- normal spinel magnesium aluminum oxide, P-for-Mg substitution: DD-RSH-CAM nearest-neighbor P-O distance (charge state +3) 1.55 Å, P off-site displacement, q = +3 0.01 Å, nearest-neighbor P-O distance (charge state +1) 1.62 Å, P off-site displacement, q = +1 1.03 Å, nearest-neighbor P-O distance (charge state -1) 1.96 Å, P off-site displacement, q = -1 0.61 Å